r2SCAN+rVV10 shifted to the HSE06 gap gives Cs2Rb2KCuSb2 [R-3m, No. 166] an ordinary refractive index at 589 nm of 3.18 and a refractive index at 589 nm for light polarized along c of 4.12.
r2SCAN+rVV10 shifted to the HSE06 gap gives C16H14BrNO2S2 [P-1, No. 2] a principal refractive index at 589 nm (axis inclined 50° to c) of 1.77, a refractive index at 589 nm in a direction 33° from the b axis of 1.96 and a n(589 nm) at 36° from the a axis of 2.06.
r2SCAN+U shifted to the HSE06 gap predicts that In3CrF6 [R-3, No. 148] has an ordinary refractive index at 589 nm of 2.88 and a refractive index at 589 nm for light polarized along c of 2.47.
r2SCAN+rVV10 shifted to the HSE06 gap predicts that CsGdSeS [P-6m2] has an ordinary refractive index at 589 nm of 2.42 and a refractive index at 589 nm for light polarized along c of 2.33.
r2SCAN shifted to the HSE06 gap predicts that Sr2CaMoN4 [Pmn2_1, No. 31] has an index of refraction along a at a wavelength of 589 nm of 2.42, a refractive index for 589 nm light polarised parallel to the b-axis of 2.41 and a refractive index at 589 nm for light polarized along c of 2.37.
r2SCAN+rVV10 shifted to the HSE06 gap gives CaMg2SbAs [P3m1] an ordinary refractive index at 589 nm of 3.39 and a refractive index at 589 nm for light polarized along c of 3.53.
r2SCAN+U shifted to the HSE06 gap predicts that Sr3Fe2O8 [R-3m, No. 166] has an ordinary refractive index at 589 nm of 2.13 and a refractive index at 589 nm for light polarized along c of 1.05.
r2SCAN+rVV10 shifted to the HSE06 gap predicts that C10H17N3PbS2 [P-1, No. 2] has a n(589 nm) at 45° from the a axis of 1.99, a n(589 nm) at 46° from the a axis of 2.01 and a principal refractive index at 589 nm (axis inclined 28° to c) of 2.30.
r2SCAN shifted to the HSE06 gap gives Na4CaSi2Se6 [C2, No. 5] a n(589 nm) nearly ⊥ bc of 2.22, a principal refractive index at 589 nm (axis inclined 5° to c) of 2.32 and a refractive index for 589 nm light polarised parallel to the b-axis of 2.34.
r2SCAN shifted to the HSE06 gap with spin–orbit coupling gives Tl2TeAt4 [I4/mmm, No. 139] an ordinary refractive index at 589 nm of 4.45 and a refractive index at 589 nm for light polarized along c of 2.84.
r2SCAN+U shifted to the HSE06 gap gives La2CoSnO6 [C2/m] an index of refraction for 589 nm light polarized perpendicular to the bc-plane of 2.09, a refractive index for 589 nm light polarised parallel to the b-axis of 2.10 and a refractive index at 589 nm for light polarized along c of 2.15.
r2SCAN+rVV10 shifted to the HSE06 gap gives CaHCl3 [P2_1/c, No. 14] a n(589 nm) at 10° from the a axis of 1.69, a refractive index for 589 nm light polarised parallel to the b-axis of 1.73 and a principal refractive index at 589 nm (axis inclined 18° to c) of 1.88.